Calculations on substitutional chlorine on the tellurium site (Cl_Te) (site 5 of 7) in Mo3SeTe7W [P3m1] (1 of 28 replaced) with r²SCAN+rVV10 yield a substitution energy of -0.22 eV.

With PET-OMAD-S (machine-learned potential), we obtain for Be2Pb2As3P [R3m] (remark: doubtful: the cell and its end members may not have kept one structure) a mixing energy relative to BePbAs2 and BePbP2 in the R3m structure of 11.38 meV per atom.